| Compound | Space group | Case | Method | Remark | Calculated band gap [eV] | experiment |
|---|---|---|---|---|---|---|
| SnGe3 | P-3m1 | +1.6% biaxial strain in the (0001) plane, other dimensions held | DFT (PBEsol) | - | 0.0 | - |
| LiNaO | #129 | (001) biaxial strain, ε<sub>∥</sub> = -2.4%, ε<sub>⊥</sub> = 0 | GW (G0W0 from LDA) | - | 6.4 | - |
| rock salt SmO | - | - | r2SCAN meta-GGA | - | 0.0 | - |
| Ga<sub>2</sub>CS | #156 | (0001) biaxial strain, ε<sub>∥</sub> = +3%, ε<sub>⊥</sub> = 0 | HSE06@PBE | - | 1.6 | - |
| VPt<sub>2</sub>Se<sub>4</sub>Te<sub>2</sub> | #164 | - | r2SCAN+rVV10 | - | 0.0 | - |
| HfPtS2Se2 | - | sheet | HSE03 | - | 1.0 | - |
| zirconium germanate | #13 | - | HSE06@PBE | - | 5.2 | - |
| CdZnCl4 | - | sheet, +1% biaxial strain in its plane | HSE06@PBE | - | 5.3 | - |
| ZrTi<sub>2</sub>VSi<sub>4</sub> | #25 | at 4 GPa | DFT (PBE) | - | 0.0 | - |
| WSi<sub>3</sub>O<sub>8</sub> | #5 | uniaxial [001] strain of +2% | HSE06@PBE | - | 2.7 | - |
| Pt<sub>2</sub>Ag<sub>2</sub>AlAs | #99 | (100) in-plane biaxial strain of +0.5% | DFT (PBEsol) | - | 0.0 | - |
| ReMoTe<sub>4</sub> | #6 | - | DFT-LDA | - | 0.0 | - |
| monoclinic hafnia | - | - | HSE06@PBE | - | 5.9 | band gap 5.7 eV (monoclinic) |
| AuScF<sub>4</sub> | #166 | - | r2SCAN meta-GGA | - | 0.8 | - |
| HfTi3C2N2 | Pmm2 | -1.5% uniaxial strain along [010] | DFT (PBEsol) | - | 0.0 | - |
| Cu3Au-type NiPt<sub>3</sub> | - | - | r2SCAN meta-GGA | not the ground state | 0.0 | - |